Calculated properties

When In2GaAlO6 in P-6m2 (-4.5% biaxial strain in the (0001) plane, other dimensions held) is calculated with DFT (PBE) (remark: without LO-TO splitting), the highest phonon wavenumber at q = 0 (without LO–TO splitting) is 757 cm^-1.